First-principles data

- CaGa4O7 in #15, rhenium-on-gallium substitution (Re_Ga) (site 2 of 2), site fraction 1/8: RS-DDH (remark: doubtful) calculated maximum gap around the Fermi energy 2.891 eV
- Fe6CoPt2Ni in #99, (1 1 0) surface, 3.8 Å thin film: r²SCAN density of states within about 0.2 eV of the Fermi energy 0.633 states/eV per atom, DOS spin polarization near E_F -51.22 %, largest atomic spin magnetic moment 3.435 μ_B
- Mg15InCu4Ga4 in #5: MS1 density of states within about 0.4 eV of the Fermi energy 0.365 states/eV per atom
- PbSnTe2 in #38, 2D form, 1 monolayer: rSCAN (remark: doubtful) EA 3.1 eV
- pyrite PtN2, tungsten-on-platinum substitution (W_Pt), site fraction 1/8: MN15 calculated maximum gap around the Fermi energy 0.331 eV, calculated E_gap (HOMO-LUMO) 0.000 eV, net magnetic moment of the simulation cell (spin only) 2 μ_B, largest atomic spin magnetic moment 1.753 μ_B
- CoPtSi in #216, neutral cobalt-site vacancy (V_Co), 24-atom cell, chemical potentials of the pure elements: LDA defect formation enthalpy ΔH_f 1.2 eV
- Ta7Nb9 in Pm-3m, neutral Ta vacancy (site 3 of 3), 32-atom cell: r²SCAN density of states within about 0.4 eV of the Fermi energy 1.154 states/eV per atom
- CsYCdBr6 in P312, (11-20) surface, 7.2 Å film: GGA-PBEsol surface formation energy 0.1 J m⁻²
- BaIr2In9 in #191, zinc-on-indium substitution (Zn_In) (10-fold site), site fraction 1/18: GGA-PBEsol density of states within about 0.4 eV of the Fermi energy 0.238 states/eV per atom
- Cd2Hg3Zn2Te7 in P1, Ga substituting for Hg (site 3 of 3), 1 in 6: HSE (remark: doubtful: it includes the strain energy of another functional's geometry) ΔE_sub 0.6 eV
- zircon-type ScAsO4 in #141, neutral hydrogen in an interstitial position (H_i), cell size N_atoms = 36: LAK net magnetic moment of the simulation cell (spin only) 1 μ_B, largest atomic spin magnetic moment 0.263 μ_B
- AuAgSb in F-43m, neutral Sb vacancy, 24-atom cell: GGA-PBEsol density of states within about 0.4 eV of the Fermi energy 0.352 states/eV per atom